Calculated properties

hexagonal InZnTi4C2 [P-6m2, no. 187] by r2SCAN -> mean imaginary part of the interband dielectric function from 800 to 2500 nm 27
La3BiN [P63/mmc] by r²SCAN+rVV10 -> mean imaginary part of the interband dielectric function from 800 to 2500 nm 27
monoclinic AlCuPd4 [C2/m, no. 12] by r2SCAN -> mean imaginary part of the interband dielectric function from 800 to 2500 nm 27
PrRhC2 [Amm2] by r2SCAN -> mean imaginary part of the interband dielectric function from 800 to 2500 nm 7.9
hexagonal SnPtTb [P-62m, no. 189] by r2SCAN -> mean imaginary part of the interband dielectric function from 800 to 2500 nm 17
YSnS [P4/nmm] by r2SCAN -> mean imaginary part of the interband dielectric function from 800 to 2500 nm 3.0
NiIr3 [Imm2] by r2SCAN -> mean imaginary part of the interband dielectric function from 800 to 2500 nm 73
monoclinic Co2Ti5 [C2/c, no. 15] by r2SCAN -> mean imaginary part of the interband dielectric function from 800 to 2500 nm 44